a free-standing (100) film of 8 cation layers cut from tetragonal (P42/nmc) ZrO2, indexed on a 3.6 × 3.6 × 5.2 Å cell, with 3 H2O taken up on each face per 37 Å² cell | PBEsol on r2SCAN+rVV10 geometries (remark: not checked against measurements; it may have no barrier to the lower form; only metastable) | total energy referenced to the bulk monoclinic (P21/c) crystal and isolated H$_{2}$O molecules at T = 0 K 2.6 meV per cation
Pca2_1 Hf$_{0.5}$Zr$_{0.5}$O$_{2}$ (010) slab in vacuum (6 cation layers), P ∥ c, alternating Hf/Zr planes, 3 H$_{2}$O(ads)/27 Å² on each face | PBEsol on r2SCAN+rVV10 geometries (remark: not checked against measurements) | total energy referenced to the bulk monoclinic (P21/c) crystal and isolated H$_{2}$O molecules at T = 0 K -104.3 meV per cation